{"formula": "Mg3Ge2CN6", "sg": "#12", "xc": "r2SCAN meta-GGA", "ρ [g/cc]": 3.550, "average distance from each atom to its closest neighbor [Å]": 1.678, "unit-cell edge length a [Å]": 5.642, "lattice parameter b [Å]": 10.07, "length of lattice vector c [Å]": 5.237, "angle β between the conventional lattice vectors a and c [°]": 98.74}
{"formula": "ZrSn2Se6", "sg": "#12", "xc": "rVV10", "ρ [g/cc]": 5.504, "average distance from each atom to its closest neighbor [Å]": 2.753, "unit-cell edge length a [Å]": 13.72, "lattice parameter b [Å]": 3.889, "length of lattice vector c [Å]": 9.301, "angle β between the conventional lattice vectors a and c [°]": 102.8}